Simulation summary

Q: What does r²SCAN give for TaGaCaO₅ (C2/c)?
A: The gap slope with pressure is 15.5 meV/GPa, the calculated gap slope with log volume is -1.58 eV, the calculated least direct gap slope with log volume is -1.44 eV and the hydrostatic bulk modulus is 102 GPa.

Q: What does r²SCAN give for HfRbCsF₆ (P3̄1c)?
A: The mean electron effective mass is 0.59 electron masses.

Q: What does r²SCAN give for Al₂NiLu (Cmcm)?
A: The bulk modulus is 106 GPa.

Task: estimate the r²SCAN result for YMg2Au4In (R-3m).
Answer: reflectance (450 nm) 71 %, reflectance (550 nm) 63 %, reflectance (633 nm) 64 % and reflectance (650 nm) 65 %

Task: estimate the r²SCAN result for SnGa₃In₆ (R32).
Answer: width of hyperbolic range 0.00 eV and mean interband ε2 from 800 to 2500 nm 93

Q: What does r2SCAN+rVV10 give for Ca₂P₂Se₆ (R3̄)?
A: The electrons per atom (filled shells, P 3p) is 3.0, the electrons per atom (filled shells, Se 4p) is 4.7 and the band centre from the valence band top (filled shells, Se 4p) is -1.56 eV.

Task: estimate the r²SCAN result for Al₈NiSc₂ (P4/mmm).
Answer: absorption of a small sphere in water (400 to 700 nm) 11 μm²/μm³ and absorption of a small sphere in water (700 to 1350 nm) 5.2 μm²/μm³

Q: What does r2SCAN+rVV10 shifted to the HSE06 gap give for C15H23AlSi (P-1)?
A: The onset of direct absorption at 1 per μm is 3.53 eV, the calculated onset above band gap is 0.08 eV, the onset of direct absorption at 10 per μm is 3.69 eV, the direct absorption at 589 nm is 0.00 per μm and the efficiency of an ideal solar cell 0.5 μm thick by direct absorption is 1.1 %.